First-principles data

When TiFe6Ge in P4/mmm is calculated with r²SCAN, the on-site magnetic moment m_Ti is -0.96 μB and the on-site magnetic moment m_Ge is -0.07 μB. When HfTi4Mn in C2/m is calculated with r²SCAN, the ωp is 2.73 eV, the Fermi-surface rms average of vF is 2.60 ×10⁵ m/s, the interconnect figure of merit ρλ is 18.3 ×10⁻¹⁶ Ω m², the minimum unscreened plasma frequency is 2.41 eV, the largest principal value of ωp is 3.23 eV and the ρ × λ (best axis) is 13.6 ×10⁻¹⁶ Ω m².